Calculated properties

| Compound | Space group | Case | Theory | Remark | Result |
|---|---|---|---|---|---|
| otherwise clean Si0.5Ge0.5(001)-2×1 with its in-plane lattice constant fixed to that of Si (strain −2.0%) | - | reaction In(CH3)2* → InCH3* + CH3* (decomposition of an adsorbed fragment; the group's CH3 moves to a surface Si atom that is three or more bonds from its site, and its In atom bonds to a surface Si atom that is two bonds from its site) at the two atoms of one dimer (Si-In(CH3)2 and Si-CH3), 2.36 nm² surface cell | HSE06-D3(BJ)//r2SCAN+rVV10 | r2SCAN+rVV10 missed its lab check on barriers; a state with two lone dangling bonds may have a lower, spin-polarized form; one random arrangement of the alloy | energy barrier measured from the start of the path 0.01 eV; activation energy of the reverse reaction 1.32 eV |
| fluorine diffusion along the CSL heterointerface of Ru(0001) and Ti-terminated TiN(111) | - | 16:13 lattice match, 13.9° rotation, strains of 0.3% and 0.3% in TiN | GGA-PBEsol | the same calculation in r2SCAN missed its lab check; an idealized interface | [2-1-10] diffusion activation energy, migration plus any defect formation 1.92 eV; [01-10] diffusion activation energy, migration plus any defect formation 1.92 eV; minimum activation energy over directions, referenced to bulk diffusion -0.01 eV; E_a,gb(min) − E_a,bulk + ΔE_seg -3.62 eV |
| H2(ads) → 2 H(ads) on Ru(0001) with 11.8 preadsorbed F atoms per nm² | - | surface cell area 1.02 nm² | r2SCAN+rVV10//rev-vdW-DF2 | the same calculation in rev-vdW-DF2 missed its lab check on clean surfaces' barriers; it binds differently on the clean surface | difference in gas-referenced transition-state energy between the covered and clean surfaces (covered − clean) 0.97 eV |
| W growth on W(110) by thermal ALD, half-cycle A: W(CH3)6, half-cycle B: H2O2 | - | doses: 10 Pa for 2 s then 100 Pa for 10 s, with 5 s purges | a mean-field microkinetic model on optB88-vdW//rev-vdW-DF2 (worse than guessing on published processes) | this model missed its lab check; the model has no sink for the precursor's carbon, so any that stays limits growth; saturation is unsure, as dense layers rebuild the surface; self-limited growth, with solid W17O47 favoured | net growth per cycle of tungsten at a deposition temperature of 100 °C 2.2 atoms/nm²; net growth per cycle of tungsten at a deposition temperature of 200 °C 2.4 atoms/nm² |
| BCl3 adsorbate on a GaN(10-10) slab whose top Ga each carry one F and whose top N each carry one H | - | coverage 1.01 per nm², reacted: split into BFCl2 (with F from the surface, unbound) and Cl (on Ga), 1 B-Cl bond opened | HSE06-D3//r2SCAN+rVV10 | not checked against measurements; other products may be lower | reactive chemisorption energy, gas-phase reference (negative = exothermic) -1.48 eV |
| hydroxylated m-HfO2(-111) with terminal and bridging OH coverages of 2.3 and 2.3 nm⁻² | - | O atom (in C3H7AlO; bonded to C and Al, and to Hf of the surface) of the adsorbed product of the step O-H* + O-AlMe(OiPr)* → (O)2Al(OiPr)* + CH4 (earlier: AlMe2(OiPr) monomer binds at O-H and loses Me as CH4), surface coverage 0.76 nm⁻² | HSE06 ΔSCF on r2SCAN+rVV10 geometries | its lab check passed, but had no case like this; the product may have lower forms | binding energy E_b of the oxygen 1s level with respect to the vacuum level of the surface without adsorbates (calibrated to one measured line) 536.66 eV; XPS chemical shift of O 1s from the substrate component 1.47 eV |
| transition state of the gas-phase ligand exchange VOCl3 + SiH3N(CH3)2 → VO(N(CH3)2)Cl2 + SiH3Cl | - | via the spin-singlet route | ωB97X-D3(BJ) | - | magnitude of the imaginary wavenumber 81 cm^-1; net charge of the first reactant fragment from Hirshfeld population analysis -0.09 e |
| Cu2O | Pn-3m | Na on Cu's site next to interstitial H, charge +1, C1 symmetry, local vibrational mode: the 2nd highest of 6, a bend or wag of H across its bond to O | HSE06 at r2SCAN's lattice | the structure may be metastable in r2SCAN | harmonic vibrational frequency 929 cm^-1 |
| indium gallium oxide (amorphous, 2 In per 1 Ga) | - | In atom (bonded to 5 O and 1 H; to 6 O without the defect; 2.09 Å from the defect) at an O vacancy holding one H (charge +1; as H on metal; the missing O was bonded to 2 In and 1 Ga; nearest metals Ga at 1.9 Å, In at 2.3 Å, In at 2.6 Å, In at 3.2 Å and In at 3.4 Å) | r²SCAN | not checked against measurements; a learned potential made the glass; without the cell's charged background, about 0.2 eV higher per unit of positive charge; with the core hole its sign may differ | initial-state In 1s binding energy relative to the average for indium in the defect-free film 0.63 eV; initial-state In 1s core-level binding energy shift relative to the same atom in the defect-free structure 0.53 eV |
| unmodified copper (110) | - | ordered monolayer of the phosphonic acid C4H11O3P (R-PO(OH)2 → RPO3H* + ½ H2, R = butyl), surface density 3.19 molecules per nm², 2 in each cell | optB88-vdW on rev-vdW-DF2 geometries | this kind of calculation missed its lab check; such changes were mostly too negative; noisy by about 0.05 eV; a thicker slab binds a little more weakly | work-function modification Δϕ due to the coating -0.93 eV |
| pseudomorphic Si0.5Ge0.5/Si(001) | - | Si atom (bonded to 2 Si at 2.37 to 2.49 Å and 1 Ge at 2.44 Å; 1.9 Å from the defect's centre; 3.6 Å into the Si0.5Ge0.5 from the interface) at a Si vacancy (charge -2; 4.9 Å into the Si0.5Ge0.5 from the interface) in a stack | r2SCAN ΔSCF on HSE06 geometries | atoms' shifts narrowly missed their lab check; one small model of the interface; the frozen core made Si's shifts 12% too large in test molecules | Si 2p CLS vs. the same atom with the defect absent -0.36 eV |
| N vacancy with added F near the interface of h-BN on monolayer WSe2 | - | 1.9 Å into the h-BN from interface 1 | HISS | one site in one model; includes a wider rearrangement of the stack; its depth differs with its charge; not checked against measurements | passivation energy relative to molecular F2, E_F at mid-gap of single-layer WSe2, negative when exothermic -4.55 eV; passivation reaction energy (negative if exothermic) from HF, releasing 1/2 H2 (Fermi level at mid-gap of monolayer WSe2) -1.51 eV |